{"compound": "monoclinic TlV3O6(001) surface", "space_group": "No. 11", "method": "r2SCAN", "E_vac − E_VBM [eV]": 3.98}
{"compound": "trigonal Mg2P7Br(0001) surface", "space_group": "No. 162", "method": "r2SCAN", "E_vac − E_VBM [eV]": 6.13}
{"compound": "orthorhombic ordered AlSb0.5As0.5(110) surface", "space_group": "No. 31", "method": "r2SCAN", "E_vac − E_VBM [eV]": 5.31}
{"compound": "triclinic Sb(SeO3)F3(010) surface", "space_group": "No. 2", "method": "r²SCAN+rVV10", "E_vac − E_VBM [eV]": 8.53}
{"compound": "monoclinic indium molybdate (In2Mo3O12)", "space_group": "No. 15", "system": "(010)-oriented surface", "method": "r2SCAN", "E_vac − E_VBM [eV]": 8.50}
{"compound": "K2Cu2ThS4", "space_group": "C2/m", "system": "(001) surface", "method": "r2SCAN", "E_vac − E_VBM [eV]": 1.97}
{"compound": "rhombohedral ordered Ba0.5Ca0.5Te(10-14) surface", "space_group": "No. 166", "method": "r²SCAN+rVV10", "E_vac − E_VBM [eV]": 4.60}
{"compound": "Be2InPN4", "space_group": "I-42m", "system": "(102) surface", "method": "r²SCAN+rVV10", "E_vac − E_VBM [eV]": 5.48}
{"compound": "orthorhombic Lu2HfSnS6(100) surface", "space_group": "No. 43", "method": "r²SCAN+rVV10", "E_vac − E_VBM [eV]": 4.88}
{"compound": "Cu2CdSiS4", "space_group": "Pmn21", "system": "(010) surface", "method": "r²SCAN+rVV10", "E_vac − E_VBM [eV]": 5.32}
{"compound": "monoclinic Sc4Zr9S24(001) surface", "space_group": "No. 12", "method": "r²SCAN+rVV10", "E_vac − E_VBM [eV]": 6.14}
{"compound": "ZnNi9O10", "space_group": "P-1", "system": "(2-21) surface", "method": "r²SCAN+U", "E_vac − E_VBM [eV]": 5.15}
{"compound": "wurtzite aluminum phosphide(10-10) surface", "space_group": "No. 186", "method": "r2SCAN", "E_vac − E_VBM [eV]": 5.90}
{"compound": "rhombohedral indium monoselenide (InSe)", "space_group": "No. 166", "system": "(0001)-oriented surface", "method": "r2SCAN", "E_vac − E_VBM [eV]": 6.05}
{"compound": "monoclinic MnGaO3(100) surface", "space_group": "No. 12", "method": "r2SCAN", "E_vac − E_VBM [eV]": 5.72}
{"compound": "monoclinic Ca2AgReO6(010) surface", "space_group": "No. 14", "method": "r2SCAN", "E_vac − E_VBM [eV]": 5.59}